Calculated properties

Within r2SCAN+rVV10, NH3 adsorbed on Co(0001), with a full layer of H in fcc hollows (coverage 1.19 per nm², intact) (remark: not checked against measurements) is found to have an adsorption energy (negative if bound) of -0.22 eV.
Within ωB97M-V//ωB97X-D3(BJ), gaseous MoO2(OH) (name: hydroxodioxomolybdenum) (remark: not checked against measurements) is found to have an IP_vert of 9.35 eV, an adiabatic IP of 9.05 eV, a vertical electron affinity of 1.75 eV, an adiabatic electron affinity (AEA) of 1.98 eV and a vertical detachment energy (VDE) of the anion of 2.11 eV.
H interstitial in 10:1:1 (In:Ga:Zn) amorphous In-Ga-Zn oxide (simulation cell of 177 atoms, sample ID 1) was studied in HSE (remark: a learned potential made the glass; not checked against measurements; the RPA puts such levels lower in energy), where its level depth EC − ε(+1/-1) with each charge at its own most stable site (charge -1 limited to the hydride form) equals -1.40 eV and its EC − ε(+1/-1) with each charge state at its lowest-energy site equals -1.12 eV.
Within HSE06 (relaxed in HSE06) + transition-state theory with r2SCAN prefactors, vacant O site in amorphous Ga–Zn oxide (Ga:Zn = 2:1) (simulation cell of 168 atoms, sample ID 3) (remark: a learned potential made the glass; not checked against measurements) is found to have a log10 of the defect diffusion coefficient in cm²/s at 100 °C, with the Fermi level at the CBM and trapping at charge 0 of -27.8, a log10 of the defect diffusion coefficient in cm²/s at 200 °C, with the Fermi level at the CBM and trapping at charge 0 of -21.9, a log10 of the defect diffusion coefficient in cm²/s at 300 °C, with the Fermi level at the CBM and trapping at charge 0 of -18.1 and a log10 of the defect diffusion coefficient in cm²/s at 400 °C, with the Fermi level at the CBM and trapping at charge 0 of -15.4.
The γ-line for a rigid shift of 1/2[1-10] on the (111) plane of Ni3Si (Pm-3m) (glide plane in the 2.00 Å interlayer gap) was studied in PBEsol on r2SCAN geometries (remark: not checked against measurements), where its γ_usf with in-plane atomic positions held fixed and relaxation along the plane normal equals 1073 mJ/m² and its generalised stacking fault energy at complete slip, with relaxation restricted to the normal direction equals 702 mJ/m².
H diffusing interstitially in quartz (SiO2) (P3221) (path: the lowest for long-range travel along one line, charge -1) was studied in GGA-PBEsol (remark: a rival form or path lies close; not checked against measurements), where its lowest principal value of the migration dipole tensor, P_saddle − ⟨P_ground⟩ with the ground state averaged over its orientations (positive when it dilates the lattice) equals -2.0 eV, its middle principal value of the elastic dipole difference between the transition state and the orientational average of the ground state, positive for expansion equals -1.4 eV and its highest principal value of the activation elastic dipole tensor (saddle point minus orientation-averaged ground state, positive for expansion) equals 1.2 eV.
Cu_Ti in cubic SrTiO3 (Pm-3m) was studied in r²SCAN, where its QTAIM charge of the Cu atom with the defect in the -1 charge state equals 1.49 e, its QTAIM charge of the Cu atom with the defect in the -2 charge state equals 1.27 e and its QTAIM charge of the Cu atom with the defect in the -3 charge state equals 0.94 e.
Within optB88-vdW//rev-vdW-DF2, the dissociation step *Mo(C6H6)(CO)2 → *Mo(C6H6)(CO) + *CO on the (110) facet of Mo (remark: the same calculation in rev-vdW-DF2 missed its lab check; the saddle has no imaginary mode on a rigid slab; the barrier may be too low, as DFT didn't follow the whole path) is found to have a forward activation barrier from the adsorbed reactant of 0.59 eV.
Within HSE06-D3//r2SCAN+rVV10, MoO2Cl2 adsorbed on fluorinated anatase TiO2(101), with 5.2 terminal F and 5.2 bridging F per nm² (coverage 0.86 per nm², reacted: MoO2FCl2 (with F from the surface, on F and Ti)) (remark: not checked against measurements; other products may be lower) is found to have an adsorption energy with surface reaction, referenced to the gas-phase molecule (exothermic negative) of -0.61 eV.
A Ga atom (bonded to 4 O; 3.56 Å from the defect) at interstitial H (charge -1; as H on metal; nearest metals Ga at 1.6 Å, Ga at 2.2 Å, Ga at 3.0 Å, Zn at 3.1 Å and Zn at 3.3 Å) in gallium zinc oxide (amorphous, 1 Ga per 1 Zn) was studied in r²SCAN (remark: such values missed their lab check; a learned potential made the glass; usually not the lowest form at this charge), where its gallium-71 quadrupolar coupling C_Q equals 12.6 MHz and its quadrupolar asymmetry parameter ηQ equals 0.27.
Within r²SCAN, the (Si_Ga + V_Zn) complex in InGaZnO4 (P2/m) (Ga/Zn row ordering, q = -1, point group C1) is found to have an average distance between the defect Si atom and 4 neighboring O atoms of 1.653 Å and a total spin magnetic moment of 0 Bohr magnetons.
the gas-phase reaction Hf(vinyl)Cl3 → HfHCl3 + C2H2 was studied in CCSD(T)//PBE0-D3(BJ) (remark: not checked against measurements; the saddle lies below the separated products), where its enthalpy of activation, ΔH‡, at T = 298 K for one step equals 171.8 kJ mol⁻¹.
An ordered monolayer of the alkene C8H8 (Si-H* + R-CH=CH2 → Si-CH2CH2R*, R = phenyl) on Si(111), with one H on each top Si atom (5.21 molecules per nm², 2 per cell) was studied in rev-vdW-DF2, where its average number of bonds to the surface equals 1 per molecule and its average length of the bonds between the molecule's carbon and surface silicon equals 1.92 Å.
Within ωB97M-V//ωB97X-D3(BJ), the reaction GeH2I2⁺(g, rearranged) → GeH2I⁺(g) + I(g) (remark: not checked against measurements) is found to have a 0 K dissociation energy of 1.12 eV.
Bi substituting for Cu at the unstable stacking fault for 1/6[11-2] slip on (111) in Cu (Fm-3m) was studied in r²SCAN, where its bismuth Bader net charge at the nearest site to the fault plane equals 0.14 e, its nearest-neighbor distance of Bi on the site nearest the fault plane equals 2.623 Å, its Bader charge of Bi far from the fault equals 0.14 e, its shortest bond length of Bi in the bulk-like region away from the fault equals 2.643 Å and its relaxation volume Ω_rel in the bulk-like region distant from the fault equals 16.3 Å^3.
Oxygen vacancies in argutite (GeO2) (charge state +2, free-carrier scattering neglected, defect concentration 1 × 10²⁰ cm⁻³, directionally averaged) was studied in HSE06 (partly with r2SCAN force constants) + T-matrix and Boltzmann transport (remark: the same calculation in r2SCAN missed its lab check on dopants that give free carriers; the defect's scattering is probably a little low; a lower structure may have been missed; this charge state may not be the stable one), where its decrease in the lattice contribution to the thermal conductivity at 300 K equals 21 % and its increase in inverse thermal conductivity at 300 K equals 5.1 m K/kW.